Simulation summary

When Ti(N(CH3)2) adsorbed on Si-terminated C49-TiSi2(021) (axes a < c < b) is calculated with RPBE//rev-vdW-DF2 (remark: the same calculation in rev-vdW-DF2 missed its lab check), the formation energy relative to Ti(s), CH4(g), NH3(g) and H2(g) is 0.74 eV.